Simulation summary

With ωB97M-V/C-PCM//B3LYP-D4, we obtain for CH3COOH + SiF(OSiH3)3 → SiF(OSiH3)2(OC(O)(CH3)) + SiH3(OH) in water (undissociated molecules at 1 mol/L in pure water, no explicit solvent) (remark: checked against only a few measurements) a G(products) − G(reactants) at 25 °C of 30.9 kJ mol⁻¹.
Calculations on a substitutional Ca impurity at the Si site in TiSi (titanium monosilicide) (space group Pnma, no. 62) with PBEsol on r2SCAN geometries (remark: not checked against measurements) yield a heat of solution of calcium (references: bulk Ca and bulk Si) of 5.04 eV.
With ωB97M-V/SMD//B3LYP-D4, we obtain for the first intermediate in the aqueous cleavage of the Si-Si bond of Si(OH)3-SiH2SiH3 (a cluster model of silicon) by OH⁻ (3 further explicit waters, etchant at 1 mol/L, associative path; at this point: adduct) a Si-Si Wiberg bond order (bond to the leaving group) of 0.83, an IAO partial charge of the central Si of 1.55 e and an IAO charge on the leaving Si of 0.06 e.
With r2SCAN, we obtain for a Ga atom (bonded to 5 O; to 4 O without the defect; 2.71 Å from the defect) at interstitial H (charge -1; as a hydroxyl; nearest metals Zn at 2.4 Å, Ga at 2.6 Å, Zn at 2.6 Å, Ga at 2.7 Å and Zn at 2.8 Å) in a-In–Ga–Zn–O with cation ratio In:Ga:Zn = 1:1:4 (remark: such values missed their lab check; a learned potential made the glass; the structure isn't a minimum in HSE06; it may ionize in a larger cell; metals trap two of the electrons, and in HSE06 such forms are almost never as stable as charge +1; includes a lasting rearrangement of the glass; the sign means little, as η is near 1) a C_Q(⁷¹Ga) of 19.1 MHz and an asymmetry parameter of the nuclear quadrupole interaction of 0.99.
Calculations on a substitutional Mg impurity at the Rh site in RhSi (rhodium silicide) (space group Pnma, no. 62) (rich limits set by the pure elements or spontaneous vacancies, ignoring other compounds) with PBEsol on r2SCAN geometries (remark: not checked against measurements) yield a heat of solution of bulk magnesium at the Rh-rich limit of 2.11 eV and a heat of solution of bulk magnesium at the Si-rich limit of 0.34 eV.
With r2SCAN, we obtain for an isolated [100] nanowire with a diameter of 0.58 nm, made of PtAl2 (platinum dialuminide) (space group Fm-3m, no. 225) (9 atoms per repeat, as Al6Pt3) a mean bond-length relaxation (d_relaxed − d_ideal)/d_ideal from the ideal cut of -2.3 % and a maximum internuclear distance across the wire of 4.2 Å.
Calculations on a substitutional Ca impurity at the In site in ordered In0.5Al0.5P (space group P-4m2, no. 115) with r2SCAN yield a Q_Bader(Ca), q = -1 of 1.42 e.
Calculations on the reaction Ga(C2H5)3(g) → Ga(C2H5)2* + C2H5* (dissociative adsorption; Ga(C2H5)2 goes to the Sb atom and C2H5 to the In atom) at two bonded surface atoms (bare In and bare Sb) on clean (110) face of InSb (1.80 nm² cell) with ωB97M-V//r2SCAN+rVV10 (remark: r2SCAN+rVV10 missed its lab check on barriers) yield a surface reaction barrier from the adsorbed reactant, E_act of 0.30 eV, an apparent barrier referenced to separated reactants of -0.67 eV, a reverse reaction barrier of 0.46 eV and an overall kinetic barrier (largest cumulative energy climb between any state and a later one) of 0.30 eV.
Calculations on Ni migration by the interstitial mechanism in Ta (space group P42/mnm) with r2SCAN (remark: this method missed its lab check; a lower path may be missing) yield an energy of the highest transition state relative to the substitutional impurity of 2.78 eV.
Calculations on the reaction [Sr(C2O4)(H2O)6](aq) ⇌ [Sr(C2O4)(OH)(H2O)5]⁻(aq) + H⁺(aq) (ligand, in any protonation state: oxalate) with LC-ωPBE-D3(BJ)/SMD//B3LYP-D4 with no outer waters and a literature proton hydration energy (remark: the same calculation in ωB97M-V/SMD missed its lab check; the method's mean absolute error on like measurements is 4.1 log units) yield a −log₁₀ K_a (T = 25 °C) of 18.6.
With rev-vdW-DF2, we obtain for the band of the symmetric C-H stretch of CH3 bonded to C (3 modes per cell) at the reacting site after the step N-H* + Hf(NEtMe)4 → N-Hf(NEtMe)3* + HNEtMe on Si(100)-(2×1), with one NH2 and one H on each dimer, and every NH2 on the same side of the row (1.2 nm² cell) (remark: not checked against measurements; the product may have lower forms) an IR intensity per cell with the field normal to the surface of 21 km/mol.
With r2SCAN, we obtain for interstitial B in amorphous Ru72B28 (relaxed from the largest voids, mean over sites) (remark: not checked against measurements; a learned potential made the glass) a solution energy with respect to elemental bulk B of -0.70 eV and an insertion energy at the transition state of the easiest hop, with respect to bulk B of 0.34 eV.